Calculated properties

HSE06 gives Si3GeO8 (Cc) (remark: doubtful: it includes the strain energy of another functional's geometry) a mixing energy relative to SiO2 and GeO2 in the C2/c structure of 4.814 meV atom⁻¹.